Simulation summary

Calculations on the sodium nickel rhodium chloride NaNiRhCl6 (space group #163) with r2SCAN+U yield an effective valence band density of states (300 K) of 7e+20 cm^-3, a splitting between the top valence band and the next same-spin band of 0.00 eV and a ΔE to VB top of opposite spin of 0.03 eV.
With r2SCAN meta-GGA, we obtain for V5Se8 (space group C2/m) a Js of 0.40 T and an electron spin polarisation at εF of 100 %.
With r2SCAN meta-GGA, we obtain for intermetallic TcAl12 (space group #204) a Tc 4d partial density of states at the Fermi level per eV per Tc atom of 0.34 and an Al 3p partial density of states at the Fermi level per eV per Al atom of 0.14.
Calculations on intermetallic La2MgSn9 (space group #123) with r2SCAN meta-GGA yield a mean Bader atomic volume of lanthanum of 23.2 Å^3, a mean Bader atomic volume of magnesium of 7.9 Å^3 and a mean Bader atomic volume of tin of 29.9 Å^3.
With r2SCAN meta-GGA, we obtain for Ca7Ge3N2 (space group #65) a Drude plasma frequency of 1.87 eV, an rms electron group velocity at EF of 4.26 ×10⁵ m/s, a ρ0λ product of 67.5 ×10⁻¹⁶ Ω m², a lowest plasma frequency ωp of 0.46 eV, a max. plasma freq. of 2.63 eV and a product of resistivity and electron mean free path along the most favourable axis of 33.2 ×10⁻¹⁶ Ω m².
Calculations on C24H30Ho2O18P6 (space group P-1) with r2SCAN+rVV10 yield a mean Bader atomic volume of holmium of 13.3 Å^3, a mean Bader atomic volume of hydrogen of 5.5 Å^3, a mean Bader atomic volume of carbon of 10.6 Å^3, a mean Bader atomic volume of phosphorus of 3.5 Å^3 and a mean Bader atomic volume of oxygen of 17.9 Å^3.
Calculations on intermetallic MgPtAl3 (space group #62) with r2SCAN meta-GGA yield an ε″ (interband, 3 eV) of 13 and an ε″ (interband, 5 eV) of 5.2.
Calculations on UCs2S2Br4 (space group #12) with r2SCAN+rVV10 yield a formation enthalpy of -1.61 eV atom⁻¹.
With r2SCAN meta-GGA, we obtain for Zr3AsN (space group #63) a reflectance at 450 nm of 49 %, a reflectance at 550 nm of 55 %, a reflectance at 633 nm of 56 % and a reflectance at 650 nm of 56 %.
Calculations on Hf4SiAs (space group #124) with r2SCAN meta-GGA yield an As-site Vzz of 16.6 ×10²¹ V/m², an EFG asymmetry (As) of 0.00, a size of the As NMR quadrupolar coupling CQ of 125 MHz and an As NQR frequency ν_NQR (highest line) of 62.6 MHz.
With r2SCAN meta-GGA, we obtain for the copper manganese hafnium selenide CuMnHfSe4 (space group #74) a Se 4p-band center vs. EF (occupied states) of -3.26 eV.
With r2SCAN meta-GGA, we obtain for CePr3Pm2N6 (space group C2/m) a Drude plasma frequency of 2.83 eV, an rms electron group velocity at EF of 4.81 ×10⁵ m/s, a ρ0λ product of 30.1 ×10⁻¹⁶ Ω m², a lowest plasma frequency ωp of 2.71 eV, a max. plasma freq. of 2.96 eV and a product of resistivity and electron mean free path along the most favourable axis of 27.4 ×10⁻¹⁶ Ω m².
With HSE06 hybrid DFT, we obtain for the silver iridium fluoride Ag2IrF8 (space group #12) a theoretical bandgap energy of 0.00 eV.
With r2SCAN+rVV10, we obtain for RaSrI4 (space group R-3m) a mean atomic volume of 45.9 Å3/atom.
With r2SCAN meta-GGA, we obtain for cubic double perovskite OsCaBa2O6 a local magnetic moment on Os of 0.90 μ_B and a local magnetic moment on O of 0.07 μ_B.
Calculations on K3HoBr6 (space group P21/c) with HSE06 hybrid DFT (remark: 4f levels left out) yield a theoretical bandgap energy of 5.90 eV.